| Formula | Space group | Case | Method | Remark | Top optical phonon [cm⁻¹] |
|---|---|---|---|---|---|
| Bi4Se3O4 | Amm2 | -2.4% biaxial strain in the (010) plane | DFT-r2SCAN | without LO-TO splitting | 424 |
| GaAlP2 | C2/m | at 2 GPa | DFT-r2SCAN | without LO-TO splitting | 483 |
| Sr₂TiRuO₆ | I4/m, tetragonal | - | DFT-r2SCAN | without LO-TO splitting | 805 |
| ordered NiSn₁.₂₅Ge₀.₇₅ | P-43m, cubic | under uniaxial strain of +2.4% in the [001] direction | DFT-PBEsol | without LO-TO splitting | 217 |
| TiPdCuGa | F-43m, cubic | - | DFT-r2SCAN | without LO-TO splitting | 230 |
| ordered MgS₀.₅Te₀.₅ | Pmn2₁, orthorhombic | at 1.5 gigapascals | PET-OMat-S (machine-learned potential) | without LO-TO splitting | 339 |
| Mg4ZnO5 | I4/mmm | at 12 GPa | DFT-PBEsol | without LO-TO splitting | 672 |
| In₄P₂AsSb | P3m1, trigonal | at 1 gigapascals | CHGNet 0.3.0 (machine-learned potential) | without LO-TO splitting | 230 |
| Ta2Nb7 | C2/m | -2% biaxial strain in the (100) plane | PET-MAD-S 1.6 (machine-learned potential) | without LO-TO splitting | 178 |
| LiAlS2 | P3m1 | - | PET-OMat-S+D3(BJ) (machine-learned potential) | without LO-TO splitting | 485 |
| rhombohedral lanthanum gallium oxide | - | under uniaxial strain of -3% in the [0001] direction | DFT-r2SCAN | without LO-TO splitting | 731 |
| Co3PtGeSi3 | R3 | on the lattice of Co3NiGeSi3 | PET-OMat-S (machine-learned potential) | without LO-TO splitting | 423 |
| In₂AlAsSb₂ | I-4m2, tetragonal | biaxially strained by +1.5% in the (001) plane | DFT-r2SCAN | without LO-TO splitting | 313 |
| Ta₃InB | Pm-3m, cubic | - | PET-MAD-S 1.6 (machine-learned potential) | without LO-TO splitting | 708 |
| In3Al4P7 | R3m | +1.2% uniaxial strain along [1-100] | DFT-PBEsol | without LO-TO splitting | 458 |
| CsRbMg₃SiAs₄ | P2, monoclinic | +4.5% shear, axes [010] and [100] | DFT-PBEsol | without LO-TO splitting | 371 |
| NiCu₂ | I4/mmm, tetragonal | -2.4% [110] uniaxial strain, lateral dimensions fixed | DFT-HSE06 | without LO-TO splitting | 254 |
| Ga2Al5P7 | R3m | - | PET-OMat-S+D3(BJ) (machine-learned potential) | without LO-TO splitting | 481 |
| Ag₂ZnSiO₄ | Pc, monoclinic | +1% [001] uniaxial strain, lateral dimensions fixed | DFT-HSE06 | without LO-TO splitting | 924 |
| Sc₆AlGaSi₄ | C2/m, monoclinic | biaxially strained by +0.8% in the (001) plane | PET-OMAD-S (machine-learned potential) | without LO-TO splitting | 379 |
| CuInBi | P6₃mc, hexagonal | - | HISS | without LO-TO splitting | 141 |
| Ga₅PAsSb₃ | R3m, rhombohedral | (10-10) in-plane biaxial strain of +1.6%, no out-of-plane cell relaxation | DFT-PBEsol | without LO-TO splitting | 324 |
| BaSrCa₂O₂Te₂ | P3m1, trigonal | biaxially strained by +3.6% in the (0001) plane | DFT-PBEsol | without LO-TO splitting | 548 |
| Au6P3Te2Se | Cm | - | DFT-PBEsol | without LO-TO splitting | 293 |